First-principles data

With PBE0-D3(BJ), we obtain for gaseous Sr(dmamp)2 (dmamp: 1-dimethylamino-2-methyl-2-propoxo) a distance from the central Sr to the ligand O atom of 2.246 Å, a distance from the central Sr to the ligand N atom of 2.674 Å, an IAO atomic charge at the Sr center of 1.84 e and a Bader partial charge on the Sr centre of 1.61 e.

Calculations on gaseous Sr(OEt)2 with PBE0-D3(BJ) yield a distance from the central Sr to the ligand O atom of 2.152 Å, an IAO atomic charge at the Sr center of 1.92 e and a Bader partial charge on the Sr centre of 1.64 e.

Calculations on gaseous Sr(O2CH)⁻ (singlet, anion of: (formato)strontium) with ωB97X-D3(BJ) yield a Sr–O interatomic distance (central atom to ligand) of 2.543 Å and a θ(O–Sr–O) of 52 °.

With ωB97X-D3(BJ), we obtain for gaseous SrO (name: strontium monoxide) a Sr-O internuclear distance of 1.911 Å.